Hf2S3Se, Te atom occupying a Se lattice site (TeSe) in a sheet, substitution level 1/6
functional: r2SCAN
electron affinity: 5.13 eV

rhombohedral GeBi2Se4 (R-3m, No. 166), 2D sheet, 1-layer
functional: rVV10
electron affinity: 5.06 eV

tetragonal Fr2PoCl4Br2 (I4/mmm, No. 139), (100)-oriented surface, 7.7 Å thick film
functional: PBEsol
electron affinity: 3.71 eV

monoclinic W2S3Te (C2/m, No. 12), 2D sheet, 2 layers thick
functional: BEEF-vdW
electron affinity: 3.57 eV